Crystal	Symmetry	System	experiment	Method	Remark	Bulk modulus [GPa]
NbWAlC	P6_3mc, no. 186	-	-	PET-OMAD-S (machine-learned potential)	-	177
Co3Ni3N2	P321, no. 150	1/1 SL	-	MACE-MPA-0 (machine-learned potential)	-	183
PtPdSe4	P2/m, no. 10	-	-	PET-MAD-S 1.6 (machine-learned potential)	doubtful: it relaxed to a cell whose proportions differ from the given one's by over 8%	29
In2AlGaO6	R3, no. 146	-	-	MACE-MPA-0 (machine-learned potential)	-	168
ordered Hg0.5Zn0.5S	P3m1, no. 156	-	-	Stillinger-Weber (force field)	-	87
ordered Al0.5Ga0.5As	P3m1, no. 156	3/3 SL	-	GFN1-xTB (tight binding)	-	61
Cu2MnSnSe2S2	Fmm2, no. 42	1/1 SL	-	PET-OMat-S (machine-learned potential)	-	60
Ta3AsP2	Imm2, no. 44	-	-	SevenNet-0 (machine-learned potential)	-	178
Mo6SiGe	Pm-3	1 + 1 superlattice	-	PET-OMat-S (machine-learned potential)	-	234
CoNiSi2Ge2	R-3m, no. 166	4/4 SL	-	MACE-MPA-0 (machine-learned potential)	-	148
LaYBr3Cl3	P3, no. 143	2/2 SL	-	MACE-MPA-0 (machine-learned potential)	-	19
CsCl-type LiAg	Pm-3m, no. 221	-	-	PBE	-	42
Eu4SeSTe2	P4/mmm, no. 123	1/1 SL	-	PET-OMat-S (machine-learned potential)	-	37
Sr2BiTaO6	Amm2	-	-	MACE-MPA-0 (machine-learned potential)	-	41
MnFeCo6	Pmm2, no. 25	1/1 SL	-	PET-OMat-S (machine-learned potential)	-	77
YTaSiGe	Pc, no. 7	2/2 SL	-	MACE-MPA-0 (machine-learned potential)	-	135
BaSrZrSnO6	P4mm	1 + 1 superlattice	-	MACE-MPA-0+D3(BJ) (machine-learned potential)	-	146
TaNb5C3N3	P-62m, no. 189	2/2 SL	-	SevenNet-0 (machine-learned potential)	-	273
ZrNbCN	Pmmm, no. 47	3/3 SL	-	PET-OMat-S (machine-learned potential)	-	252
WS2 (tungsten disulfide)	P6_3/mmc, no. 194	-	bulk modulus = 61 GPa	optB88-vdW	-	60
Mg2AuAgZnCd	P3m1, no. 156	2/2 SL	-	MACE-MPA-0 (machine-learned potential)	-	59
CaCdCl4	C2/m	-	-	SevenNet-0+D3(BJ) (machine-learned potential)	-	21
Co2NiPtCu4	P4mm, no. 99	1/1 SL	-	PET-OMat-S (machine-learned potential)	-	168
MgCd2ZnTe4	Cm, no. 8	-	-	PET-OMat-S (machine-learned potential)	-	36
Co2PdPtNi4	P2/m	1 + 1 superlattice	-	PET-OMat-S (machine-learned potential)	-	178
Cd2SiGeN4	P3m1	1 + 1 superlattice	-	PBEsol	-	139
AlGaCO	R3m, no. 160	1/1 SL	-	MACE-MPA-0 (machine-learned potential)	-	108
Ti4CoNiCu2	P4mm	1 + 1 superlattice	-	PET-OMat-S (machine-learned potential)	-	136
SrNaInHg	P4/mmm, no. 123	2/2 SL	-	PET-OMat-S (machine-learned potential)	-	22
α-beryllium bromide	-	-	-	PBE+D3(BJ)	-	11
Cd2ZnSeSTe	Pmn2_1, no. 31	2/2 SL	-	SevenNet-0 (machine-learned potential)	-	44
WMoCSi	P3m1, no. 156	-	-	PET-OMat-S (machine-learned potential)	-	259